First-principles data

| Formula | Symmetry | System | Functional | Remark | Result |
|---|---|---|---|---|---|
| Al6C3N2 | R-3m | - | r²SCAN+SOC | The undoped crystal's own electrons and holes change the coefficient by 10 μV/K or more up to 10²⁰ per cm³ at 300 K, up to 10²¹ at 600 K and up to 10²¹ at 900 K, and the second set's often at heavier doping and lower temperature too. Those values, of which some even have their sign reversed, hang on the gap, and on giving electrons and holes the same relaxation time. r2SCAN can close a real gap. HSE06 gives these bands a gap of 0.40 eV | undoped a-axis Seebeck coefficient at 300 K -91 μV/K; undoped a-axis Seebeck coefficient at 600 K -80 μV/K; undoped a-axis Seebeck coefficient at 900 K -74 μV/K; thermoelectric power of the undoped crystal parallel to the c axis at 300 K -137 μV/K; thermoelectric power of the undoped crystal parallel to the c axis at 600 K -139 μV/K; thermoelectric power of the undoped crystal parallel to the c axis at 900 K -135 μV/K |
| Ga4As3P | P-43m | at 300 K | r2SCAN | - | median mean free path of heat carriers 350 nm; median phonon group velocity (heat-carrying modes) 2.8 km s⁻¹; thermal-conductivity-weighted median phonon lifetime 110 ps |
| Mg2B24C | P-4n2 | - | r2SCAN | - | max. thickness-shear k² 2.2 %; maximum e_31,f 0.64 C/m²; maximum energy harvesting figure of merit 4.6 GPa |
| BiTiNbO6 | P1 | - | r2SCAN | signs depend on the cell's orientation | d31 coefficient for second-harmonic generation 2.71 pm/V; d11 coefficient for second-harmonic generation 2.12 pm/V; d32 coefficient for second-harmonic generation 1.73 pm/V; d22 coefficient for second-harmonic generation -1.43 pm/V; d16 coefficient for second-harmonic generation -1.28 pm/V; d14 coefficient for second-harmonic generation -1.27 pm/V |
| black P | Cmce | at a temperature of 300 K | r²SCAN+rVV10 | - | median speed of heat-carrying phonons along the lowest-κ direction 2.1 km s⁻¹; median τ of heat-carrying phonons along the direction of lowest κ 32 ps |
| Sr2Bi2O7 | Imma | - | r2SCAN | - | root-mean-square displacement of strontium atoms along a at 298 K 0.081 angstrom; root mean square displacement (RMSD) of Sr along the crystallographic b axis at 298 K 0.104 angstrom; rms thermal displacement of Sr atoms parallel to c at 298 K 0.107 angstrom; root-mean-square displacement of bismuth atoms along a at 298 K 0.059 angstrom; root mean square displacement (RMSD) of Bi along the crystallographic b axis at 298 K 0.060 angstrom; rms thermal displacement of Bi atoms parallel to c at 298 K 0.061 angstrom |
| AgPSe3F6 | C2/m | free holes | r²SCAN+SOC | - | thermoelectric power (TEP) at 600 K with doping of 1e+18 per cubic centimetre 754 μV/K; thermoelectric power (TEP) at 600 K with doping of 1e+19 per cubic centimetre 556 μV/K; thermoelectric power (TEP) at 600 K with doping of 1e+20 per cubic centimetre 360 μV/K; thermoelectric power (TEP) at 600 K with doping of 1e+21 per cubic centimetre 175 μV/K |
| Sb2S3 | C2/m | - | r²SCAN+rVV10 and r²SCAN | - | vibrational frequency with the highest IR intensity 123 1/cm; absolute infrared intensity of the most intense band 1295 km/mol; summed IR intensity ΣI_IR 2907 km/mol; highest polar LO phonon frequency 352 1/cm |
| Sb2Se3 | R-3c | - | r²SCAN+SOC | The undoped crystal's own electrons and holes change the coefficient by 10 μV/K or more up to 10¹⁸ per cm³ at 300 K, up to 10¹⁹ at 600 K and up to 10²⁰ at 900 K, and the second set's often at heavier doping and lower temperature too. Those values, of which some even have their sign reversed, hang on the gap, and on giving electrons and holes the same relaxation time. r2SCAN usually makes a gap too narrow. HSE06 gives these bands a gap of 0.30 eV | equilibrium electron-hole pair density of the undoped crystal at 300 K 1.5e+18 cm⁻³; equilibrium electron-hole pair density of the undoped crystal at 600 K 1.2e+19 cm⁻³; equilibrium electron-hole pair density of the undoped crystal at 900 K 3.3e+19 cm⁻³ |
| As2O3 | P21 | - | r²SCAN+rVV10 | - | mean onsite force constant of the arsenic atoms 377 N/m; mean onsite force constant of the oxygen atoms 235 N/m |
| ordered Ga0.5Al0.5N | P3m1 | n-type conduction | HSE06+SOC | - | thermoelectric power (TEP) at 300 K with doping of 1e+18 per cubic centimetre -318 μV/K; thermoelectric power (TEP) at 300 K with doping of 1e+19 per cubic centimetre -139 μV/K; thermoelectric power (TEP) at 300 K with doping of 1e+20 per cubic centimetre -37 μV/K |
| HfS2 | Fd-3m | electrons | r²SCAN+SOC | The undoped crystal's own electrons and holes change the coefficient by 10 μV/K or more up to 10¹⁸ per cm³ at 900 K, and the second set's often at heavier doping and lower temperature too. Those values hang on the gap, and on giving electrons and holes the same relaxation time. r2SCAN usually makes a gap too narrow. HSE06 gives these bands a gap of 1.37 eV | thermoelectric power (TEP) at 600 K with doping of 1e+18 per cubic centimetre -516 μV/K; thermoelectric power (TEP) at 600 K with doping of 1e+19 per cubic centimetre -320 μV/K; thermoelectric power (TEP) at 600 K with doping of 1e+20 per cubic centimetre -145 μV/K; thermoelectric power (TEP) at 600 K with doping of 1e+21 per cubic centimetre -49 μV/K |